r2SCAN run on Al2GaSr2 (space group C2/m) finished: Ga–Al nearest-neighbor distance = 2.54 Å, Sr–Al nearest-neighbor distance = 3.29 Å
r²SCAN+rVV10 run on C4H14Li2O12P4 (space group C2/c) finished: H–O nearest-neighbor distance = 0.98 Å, H–C nearest-neighbor distance = 1.09 Å, P–O nearest-neighbor distance = 1.50 Å, Li–O nearest-neighbor distance = 1.85 Å